When Cd$_3$Mg$_2$Se$_5$ (space group I-4m2) is calculated with r²SCAN, harmonic, the minimum optical phonon frequency at q = 0 (r2SCAN, imaginary given as negative) is 37 1/cm, the r2SCAN maximum zone-center phonon frequency without the nonanalytic correction is 316 1/cm, the lowest phonon frequency at cell-doubling wave vectors from r2SCAN (negative values denote imaginary modes) is 23 1/cm, the softest unstable phonon frequency calculated with the r2SCAN functional (negative, or 0 if there is none) is 0 1/cm, the maximum phonon wavenumber at the r2SCAN level is 316 1/cm and the avg. phonon freq. (DFT, r2SCAN) is 149 1/cm.